Calculated properties

compound	system	method	remark	result
non-crystalline Ga-Zn oxide of metal composition Ga:Zn = 1:5	O atom (bonded to 1 Ga and 3 Zn; to 1 Ga and 2 Zn without the defect; 3.87 Å from the defect) at an O vacancy (charge 0; the missing O was bonded to 1 Ga and 3 Zn; nearest metals Ga at 1.6 Å, Zn at 1.7 Å, Zn at 2.6 Å, Zn at 2.8 Å and Ga at 3.2 Å)	r2SCAN	such values missed their lab check; a learned potential made the glass	¹⁷O quadrupolar coupling constant C_Q 4.49 MHz; asymmetry parameter η of the electric field gradient tensor 0.35
amorphous In-Ga oxide (In:Ga = 2:1)	O atom (bonded to 3 In and 1 Ga; 3.46 Å from the defect) at interstitial H (charge +1; as a hydroxyl; nearest metals Ga at 2.4 Å, Ga at 2.4 Å, Ga at 2.4 Å, In at 2.8 Å and In at 2.9 Å)	LAK on r2SCAN geometries	such values missed their lab check; a learned potential made the glass	¹⁷O quadrupolar coupling constant C_Q -2.23 MHz
amorphous Ga2O3	O atom (bonded to 3 Ga; 3.39 Å from the defect) at an O vacancy holding one H (charge -1; as H on metal; the missing O was bonded to 3 Ga; nearest metals Ga at 1.4 Å, Ga at 1.7 Å, Ga at 2.1 Å, Ga at 3.1 Å and Ga at 3.5 Å)	r2SCAN	such values missed their lab check; a learned potential made the glass; metals trap two of the electrons	¹⁷O quadrupolar coupling constant C_Q 3.86 MHz; asymmetry parameter η of the electric field gradient tensor 0.57
amorphous In-Ga-Zn oxide (In:Ga:Zn = 2:1:2)	O atom (bonded to 2 In, 1 Ga and 1 Zn; 2.71 Å from the defect) at an O vacancy holding one H (charge -1; as H on metal; the missing O was bonded to 1 Ga and 3 Zn; nearest metals Zn at 1.7 Å, Ga at 2.1 Å, Zn at 2.5 Å, Zn at 2.8 Å and In at 2.8 Å)	HSE06 on r2SCAN geometries	such values missed their lab check; a learned potential made the glass; it may ionize in a larger cell; metals trap two of the electrons, and in HSE06 such forms are almost never as stable as charge +1	¹⁷O quadrupolar coupling constant C_Q -2.42 MHz
non-crystalline Ga-Zn oxide of metal composition Ga:Zn = 1:1	O atom (bonded to 2 Ga and 1 Zn; 3.38 Å from the defect) at interstitial H (charge -1; as a hydroxyl; nearest metals Zn at 2.2 Å, Zn at 2.4 Å, Ga at 2.5 Å, Ga at 3.0 Å and Ga at 3.0 Å)	LAK on r2SCAN geometries	such values missed their lab check; a learned potential made the glass; metals trap two of the electrons; includes a lasting rearrangement of the glass	¹⁷O quadrupolar coupling constant C_Q 4.09 MHz
amorphous multicomponent oxide with In, Ga and Zn cations in a mole ratio of 5:1:6	O atom (bonded to 1 In, 1 Ga and 2 Zn; to 1 In and 3 Zn without the defect; 3.43 Å from the defect) at an O vacancy (charge 0; the missing O was bonded to 4 Zn; nearest metals Zn at 1.6 Å, Zn at 1.6 Å, Zn at 1.7 Å, Zn at 2.1 Å and Ga at 3.5 Å)	HSE06 on r2SCAN geometries	such values missed their lab check; a learned potential made the glass	¹⁷O quadrupolar coupling constant C_Q 2.64 MHz
non-crystalline In-Ga oxide of metal composition In:Ga = 3:1	O atom (bonded to 2 In and 1 Ga; 2.99 Å from the defect) at an O vacancy holding one H (charge +1; as H on metal; the missing O was bonded to 3 In; nearest metals In at 2.2 Å, In at 2.5 Å, In at 2.6 Å, In at 2.8 Å and Ga at 3.0 Å)	r2SCAN	such values missed their lab check; a learned potential made the glass	¹⁷O quadrupolar coupling constant C_Q 4.63 MHz; asymmetry parameter η of the electric field gradient tensor 0.43
amorphous multicomponent oxide with In, Ga and Zn cations in a mole ratio of 3:1:1	O atom (bonded to 3 In; to 4 In without the defect; 3.25 Å from the defect) at an O vacancy holding two H (charge +2; as one H on metal and a hydroxyl; the missing O was bonded to 4 In; nearest metals In at 2.1 Å, In at 2.5 Å, In at 2.6 Å, In at 3.1 Å and In at 3.7 Å)	LAK on r2SCAN geometries	such values missed their lab check; a learned potential made the glass	¹⁷O quadrupolar coupling constant C_Q -3.63 MHz
amorphous multicomponent oxide with In, Ga and Zn cations in a mole ratio of 3:2:1	O atom (bonded to 1 In, 1 Ga and 1 Zn; 1.46 Å from the defect) at interstitial H (charge +1; as a hydroxyl; nearest metals Ga at 2.3 Å, Zn at 2.5 Å, Ga at 2.7 Å, In at 2.7 Å and Ga at 3.0 Å)	HSE06 on r2SCAN geometries	such values missed their lab check; a learned potential made the glass	¹⁷O quadrupolar coupling constant C_Q -3.24 MHz
non-crystalline In-Ga oxide of metal composition In:Ga = 1:5	O atom (bonded to 1 In and 2 Ga; 3.86 Å from the defect) at an O vacancy holding two H (charge +2; as one H on metal and a hydroxyl; the missing O was bonded to 1 In and 2 Ga; nearest metals Ga at 1.8 Å, Ga at 1.9 Å, In at 2.3 Å, Ga at 3.1 Å and Ga at 3.3 Å)	LAK on r2SCAN geometries	such values missed their lab check; a learned potential made the glass	¹⁷O quadrupolar coupling constant C_Q 5.88 MHz
non-crystalline In-Zn oxide of metal composition In:Zn = 2:1	O atom (bonded to 3 In and 1 Zn; 3.46 Å from the defect) at interstitial H (charge -1; as H on metal; nearest metals Zn at 1.8 Å, In at 1.9 Å, Zn at 2.3 Å, Zn at 2.9 Å and In at 3.5 Å)	r2SCAN	such values missed their lab check; a learned potential made the glass; usually not the lowest form at this charge	¹⁷O quadrupolar coupling constant C_Q 1.56 MHz; asymmetry parameter η of the electric field gradient tensor 0.44
amorphous In-Zn oxide (In:Zn = 1:3)	O atom (bonded to 1 In and 3 Zn; to 3 Zn without the defect; 2.45 Å from the defect) at interstitial H (charge -1; as H on metal; nearest metals Zn at 1.6 Å, Zn at 1.7 Å, Zn at 2.8 Å, Zn at 3.1 Å and Zn at 3.2 Å)	HSE06 on r2SCAN geometries	such values missed their lab check; a learned potential made the glass; usually not the lowest form at this charge; includes a lasting rearrangement of the glass	¹⁷O quadrupolar coupling constant C_Q 2.54 MHz
non-crystalline In-Zn oxide of metal composition In:Zn = 1:1	O atom (bonded to 2 In and 2 Zn; 3.87 Å from the defect) at an O vacancy with one H 3.4 Å away (charge -1; as H on metal; the missing O was bonded to 3 In and 1 Zn; the metals nearest to the vacant site are Zn at 1.6 Å, In at 1.9 Å, In at 1.9 Å, In at 2.8 Å and In at 3.4 Å)	r2SCAN	such values missed their lab check; a learned potential made the glass; it may ionize in a larger cell; metals trap two of the electrons, and in HSE06 such forms are almost never as stable as charge +1	¹⁷O quadrupolar coupling constant C_Q 3.92 MHz; asymmetry parameter η of the electric field gradient tensor 0.25
amorphous multicomponent oxide with In, Ga and Zn cations in a mole ratio of 4:1:1	O atom (bonded to 2 In and 1 Zn; 2.95 Å from the defect) at an O vacancy with one H 4.0 Å away (charge -1; as H on metal; the missing O was bonded to 4 In; the metals nearest to the vacant site are In at 1.7 Å, In at 1.9 Å, In at 2.0 Å, Zn at 3.7 Å and Ga at 3.8 Å)	r2SCAN	such values missed their lab check; a learned potential made the glass; metals trap two of the electrons, and in HSE06 such forms are almost never as stable as charge +1	¹⁷O quadrupolar coupling constant C_Q 3.88 MHz; asymmetry parameter η of the electric field gradient tensor 0.27
amorphous multicomponent oxide with In, Ga and Zn cations in a mole ratio of 4:2:3	O atom (neighbours Ga at 1.90 Å (which has 4 O), Zn at 2.06 Å (4 O), In at 2.10 Å (4 O), In at 2.29 Å (5 O); 2.2 Å from the defect) at an O vacancy (charge +2; the missing O was bonded to 2 In, 1 Ga and 1 Zn; nearest metals In at 2.1 Å, Zn at 2.3 Å, Ga at 2.5 Å, In at 2.7 Å and In at 3.4 Å)	LAK on r2SCAN geometries	such values missed their lab check; a learned potential made the glass	¹⁷O quadrupolar coupling constant C_Q 1.82 MHz; asymmetry parameter η of the electric field gradient tensor 0.34
amorphous multicomponent oxide with In, Ga and Zn cations in a mole ratio of 10:1:1	O atom (bonded to 1 In, 1 Ga and 1 Zn; 3.98 Å from the defect) at an O vacancy (charge +2; the missing O was bonded to 3 In and 1 Zn; nearest metals In at 2.0 Å, Zn at 2.2 Å, In at 2.2 Å, In at 2.9 Å and Zn at 3.1 Å)	r2SCAN	such values missed their lab check; a learned potential made the glass; includes a lasting rearrangement of the glass	¹⁷O quadrupolar coupling constant C_Q 4.62 MHz; asymmetry parameter η of the electric field gradient tensor 0.49
non-crystalline In-Zn oxide of metal composition In:Zn = 5:1	O atom (bonded to 3 In and 1 Zn at 2.01 to 2.24 Å), pristine, quenched model 5	r2SCAN	such values missed their lab check; a learned potential made the glass	¹⁷O quadrupolar coupling constant C_Q 3.03 MHz; asymmetry parameter η of the electric field gradient tensor 0.58
amorphous Ga-Zn oxide (Ga:Zn = 1:2)	O atom (bonded to 1 Ga and 2 Zn; 3.90 Å from the defect) at an O vacancy (charge +2; the missing O was bonded to 2 Ga and 1 Zn; nearest metals Zn at 2.8 Å, Ga at 2.9 Å, Ga at 3.0 Å, Zn at 3.0 Å and Ga at 3.3 Å)	r2SCAN	such values missed their lab check; a learned potential made the glass; includes a lasting rearrangement of the glass; the sign means little, as η is near 1	¹⁷O quadrupolar coupling constant C_Q 4.80 MHz; asymmetry parameter η of the electric field gradient tensor 0.94
amorphous In-Ga-Zn oxide (In:Ga:Zn = 2:1:3)	O atom (bonded to 1 In, 1 Ga and 1 Zn at 1.93 to 2.13 Å), defect-free, quenched sample 3	HSE06 on r2SCAN geometries	such values missed their lab check; a learned potential made the glass	¹⁷O quadrupolar coupling constant C_Q -3.07 MHz
non-crystalline In-Ga oxide of metal composition In:Ga = 1:1	O atom (bonded to 1 In and 3 Ga; to 1 In and 2 Ga without the defect; 3.01 Å from the defect) at an O vacancy with one H 2.1 Å away (charge -1; as H on metal; the missing O was bonded to 2 In and 1 Ga; the metals nearest to the vacant site are Ga at 1.6 Å, In at 2.0 Å, In at 2.2 Å, In at 3.7 Å and Ga at 3.7 Å)	r2SCAN	such values missed their lab check; a learned potential made the glass; it may ionize in a larger cell; metals trap two of the electrons, and in HSE06 such forms are almost never as stable as charge +1	¹⁷O quadrupolar coupling constant C_Q -2.55 MHz; asymmetry parameter η of the electric field gradient tensor 0.75
non-crystalline In-Zn oxide of metal composition In:Zn = 1:2	O atom (bonded to 2 In and 2 Zn; 3.45 Å from the defect) at an O vacancy (charge 0; the missing O was bonded to 1 In and 3 Zn; nearest metals Zn at 1.6 Å, In at 1.6 Å, Zn at 2.2 Å, Zn at 2.8 Å and In at 3.3 Å)	LAK on r2SCAN geometries	such values missed their lab check; a learned potential made the glass; it may ionize in a larger cell	¹⁷O quadrupolar coupling constant C_Q 1.54 MHz
non-crystalline Ga-Zn oxide of metal composition Ga:Zn = 5:1	O atom (bonded to 2 Ga and 1 Zn; 3.24 Å from the defect) at an O vacancy holding one H (charge -1; as H on metal; the missing O was bonded to 3 Ga; nearest metals Ga at 1.6 Å, Ga at 2.1 Å, Ga at 2.2 Å, Zn at 3.2 Å and Ga at 3.6 Å)	LAK on r2SCAN geometries	such values missed their lab check; a learned potential made the glass; metals trap two of the electrons	¹⁷O quadrupolar coupling constant C_Q 5.49 MHz
amorphous multicomponent oxide with In, Ga and Zn cations in a mole ratio of 1:1:2	O atom (bonded to 1 In, 1 Ga and 2 Zn; 2.84 Å from the defect) at interstitial H (charge -1; as H on metal; nearest metals Zn at 1.8 Å, Zn at 1.8 Å, Zn at 2.5 Å, Zn at 2.7 Å and In at 3.0 Å)	LAK on r2SCAN geometries	such values missed their lab check; a learned potential made the glass; usually not the lowest form at this charge	¹⁷O quadrupolar coupling constant C_Q 1.91 MHz
non-crystalline In-Ga oxide of metal composition In:Ga = 1:2	O atom (bonded to 2 In and 2 Ga; 2.89 Å from the defect) at an O vacancy (charge 0; the missing O was bonded to 2 Ga; nearest metals Ga at 1.6 Å, Ga at 1.7 Å, Ga at 2.6 Å, In at 3.3 Å and In at 3.5 Å)	r2SCAN	such values missed their lab check; a learned potential made the glass	¹⁷O quadrupolar coupling constant C_Q -3.01 MHz; asymmetry parameter η of the electric field gradient tensor 0.78